HSE06 hybrid DFT gives the (110) surface of Mg4Rh5Ge in P4/mmm (4.3 Å film) a calculated bandgap energy of 0.00 eV.
HSE06 hybrid DFT gives Ni3Au2In2 in No. 166 a calculated bandgap energy of 0.00 eV.
HSE06+D3(BJ) predicts that a sheet of InBi2Te4 in R-3m (1 layer) has a calculated bandgap energy of 0.00 eV.
DFT (PBEsol) predicts that LuPdAu3 in No. 8 has a calculated bandgap energy of 0.00 eV.
r2SCAN+SOC predicts that PtAgBi2(10-10) in No. 164 (11.5-Å-thick slab) has a calculated bandgap energy of 0.00 eV.
HISS predicts that Hf2ZnC in P63/mmc has a calculated bandgap energy of 0.00 eV.
HISS predicts that FeCo7(11-20) in No. 187 (4.9-Å-thick slab) has a calculated bandgap energy of 0.00 eV.
r2SCAN+D4 gives FrK2As(110) in No. 225 (11.7-Å-thick slab) a calculated bandgap energy of 0.34 eV.
HSE06+D3(BJ) predicts that HfCl2Br2 in No. 13 has a calculated bandgap energy of 4.45 eV.
TASK gives In4AlP3SbAs in No. 8 a calculated bandgap energy of 1.19 eV.
r2SCAN meta-GGA predicts that LiSnAs(10-11) in No. 166 (10.8-Å-thick slab) has a calculated bandgap energy of 0.73 eV.
HSEsol predicts that monoclinic RuP4(010) (7.0-Å-thick slab) has a calculated bandgap energy of 0.68 eV. Measurements on bulk RuP4 (r, CdP4 type, P21/c) find a band gap of 0.38 eV (powder, 300 to 500 K, thermal gap, twice the resistivity activation energy, resistivity vs temperature).
r2SCAN meta-GGA predicts that BaSr3Sn2O8 in No. 38 has a calculated bandgap energy of 3.48 eV.
rev-vdW-DF2 gives a sheet of Hf2Sn3S9Se in Cm (1 layer) a calculated bandgap energy of 0.94 eV.
HISS predicts that Sr2AsI(11-20) in No. 166 (18.2-Å-thick slab) has a calculated bandgap energy of 1.89 eV.
HSE12s predicts that Zr2Zn3(100) in No. 43 (9.3-Å-thick slab) has a calculated bandgap energy of 0.00 eV.
HSE06 hybrid DFT gives Ga2AsSb in No. 122 a calculated bandgap energy of 0.95 eV. In experiments on GaAs0.5Sb0.5 (alloy, F-43m), the band gap is 0.81 eV.
HSE06 hybrid DFT gives Mg4ZnSSe4 in No. 1 a calculated bandgap energy of 3.54 eV.
HSE06 hybrid DFT predicts that a (001) thin film of Hf2Ta3 (roughly 9 Å in thickness, a {433} face of the cubic parent, outermost hafnium substituted with titanium) has a calculated bandgap energy of 0.00 eV.
N12 predicts that the (311) surface of L12 Fe3Pt in Pm-3m (6.6 Å film) has a calculated bandgap energy of 0.00 eV.
r2SCAN meta-GGA gives Pd4As in No. 114 a calculated bandgap energy of 0.00 eV.
HSE06 hybrid DFT gives Lu2HfIn5 in Cmmm a calculated bandgap energy of 0.00 eV.
DFT (PBEsol) gives MnTiVS4(010) in No. 8 (6.5-Å-thick slab) (remark: doubtful) a calculated bandgap energy of 0.00 eV.
r2SCAN meta-GGA gives Hf3Fe2Cu(110) in No. 123 (4.4-Å-thick slab) a calculated bandgap energy of 0.00 eV.